{"compound": "silicon", "system": "defect pair of an O interstitial and an O interstitial, charge 0, Cs symmetry, local vibrational mode: the highest of 4, an asymmetric Si-O-Si stretch", "method": "r²SCAN", "isotope shift of the harmonic wavenumber (¹⁸O in place of ¹⁶O at both of the defect's O) [cm-1]": -49.2}
{"compound": "HfO2", "space_group": "Pca21", "system": "F on O's site next to interstitial H, charge 0, at a 3-fold site of O, C1 symmetry, local vibrational mode: the 3rd highest of 3", "method": "r²SCAN", "isotope shift of the harmonic wavenumber (D in place of the defect's H) [cm-1]": -261.9, "harmonic H/D wavenumber ratio (D in place of the defect's H)": 1.318}
{"compound": "α-quartz SiO2", "space_group": "P3221", "system": "C on Si's site next to Mg on Si's site, charge -2, C1 symmetry, local vibrational mode: the 2nd highest of 4, mostly of atoms other than the defect's C, in a phonon gap", "method": "r²SCAN", "remark": "its lab check passed, but had no case like this", "isotope shift of the harmonic wavenumber (¹³C in place of ¹²C at the defect's C) [cm-1]": -3.1}
{"compound": "4H-silicon carbide", "system": "defect pair of a P-for-C substitution and a C interstitial, 4H polytype, charge -1, C1 symmetry, local vibrational mode: the 2nd highest of 2", "method": "r²SCAN", "isotope shift of the harmonic wavenumber (¹³C in place of ¹²C at the defect's C) [cm-1]": -11.3, "isotope shift of the harmonic wavenumber (¹³C in place of ¹²C at a C 1.47 Å from the defect's C) [cm-1]": -15.0}
{"compound": "gallium nitride", "system": "defect pair of a S-for-N substitution and a N interstitial, charge 0, Cs symmetry, local vibrational mode: the 4th highest of 4, shared by the defect's N and S, in a phonon gap", "method": "r²SCAN", "remark": "its lab check passed, but had no case like this", "isotope shift of the harmonic wavenumber (³⁴S in place of ³²S at the defect's S) [cm-1]": -1.6, "isotope shift of the harmonic wavenumber (¹⁵N in place of ¹⁴N at the defect's N) [cm-1]": -5.2}
{"compound": "α-Al2O3", "space_group": "R-3c", "system": "Hf on Al's site next to interstitial O, charge +1, C1 symmetry, local vibrational mode: the 2nd highest of 2, mainly a stretch of Al-O", "method": "r²SCAN", "remark": "its lab check passed, but had no case like this; may lie within the host's longitudinal optical band", "isotope shift of the harmonic wavenumber (¹⁸O in place of ¹⁶O at the defect's O) [cm-1]": -9.3}
{"compound": "beta-silicon nitride", "system": "defect pair of a C-for-Si substitution and a Ti-for-Si substitution, charge -2, C1 symmetry, local vibrational mode: the 2nd highest of 2 found about its light atoms, in a phonon gap", "method": "r²SCAN", "remark": "its lab check passed, but had no case like this; the ground state's spin is unsure; the defect has a further local mode, which wasn't calculated; further local modes may be missing; may lie within the host's longitudinal optical band", "isotope shift of the harmonic wavenumber (¹³C in place of ¹²C at the defect's C) [cm-1]": -11.2}